Calculated properties

| compound | functional | theoretical min. direct gap [eV] |
|---|---|---|
| wolframite-type indium vanadate | MS-PBEl | 1.976 |